{"compound": "ML BiOI/RhTe2 interface", "method": "r²SCAN+rVV10", "work of adhesion W_adh for rigid separation [J/m^2]": 0.239, "height of the monolayer above the substrate surface [Å]": 3.60, "WF of the contact [eV]": 5.19, "vacuum level with the sheet relative to that without it [eV]": -0.225}
{"compound": "ML PtSe2/As (0001) interface", "method": "r²SCAN+rVV10", "work of adhesion W_adh for rigid separation [J/m^2]": 0.346, "height of the monolayer above the substrate surface [Å]": 2.82, "WF of the contact [eV]": 4.29, "vacuum level with the sheet relative to that without it [eV]": 0.224}